Computed values

| formula | symmetry | case | theory | result |
|---|---|---|---|---|
| rhombohedral BiO3Ru | R3c | -1.2% uniaxial deformation along [0001] | GGA-PBEsol | mean density of states in a window of roughly ±0.2 eV centred on EF 0.600 states/eV per atom; energy relative to the unstrained structure 1.017 meV atom⁻¹; uniaxial stress (tension positive) -2.127 GPa |
| rhombohedral Hf3N8Si3 | R3 | - | PET-OMat-S (machine-learned potential) | C44 85.25 GPa; isotropic Poisson ratio (VRH) 0.295; speed of sound (longitudinal, polycrystalline) 6.025 km s⁻¹; vt (polycrystal) 3.249 km s⁻¹; elastic-constant Debye temperature TD 473.6 K |
| Br4CoNi | - | nanosheet, +0.75% in-plane biaxial strain | WC | computed band-gap energy 0.00 eV |
| monoclinic Nb3P4Ta | C2/m | - | GGA-PBEsol | cell volume per atom 15.9 Å^3/atom |